Computed values

the ordered Nb2BSn0.5Ge0.5(11-20) surface (space group P-6m2) (4.9-Å-thick slab) was studied in HSE, where its calculated band gap E_g equals 0.00 eV. BiSb2Te4 (space group R-3m) was studied in HSE06+D3(BJ) (remark: doubtful: it includes the strain energy of another functional's geometry), where its ΔH_f equals -0.07 eV atom⁻¹. the Al2Ir3Mo(110) surface (space group P4/mmm) (4.1-Å-thick slab) was studied in r²SCAN+SOC, where its work function φ equals 4.90 eV. Within MACE-MPA-0 (machine-learned potential), MnRuNiGa (space group F-43m) is found to have an incompressibility of 179 GPa. Within PET-OMat-S (machine-learned potential), FeNb4Ta (space group C2/m) is found to have an incompressibility of 183 GPa. A neutral Pd vacancy defect in Mg3Pd2RhY3 (space group P31m) (27-atom supercell, elemental reference states) was studied in MACE-MPA-0 (machine-learned potential), where its formation enthalpy equals 2.41 eV. The (100) surface of SnHg3S4 (space group I-42m) (9.0 Å film) was studied in PET-OMat-S (machine-learned potential), where its surface energy equals 0.20 J/m^2. the Nb3Si2(100) surface (space group P4/mbm) (13.4-Å-thick slab) was studied in r²SCAN+SOC (remark: doubtful: it includes the strain energy of another functional's geometry), where its surface energy equals 2.57 J/m^2.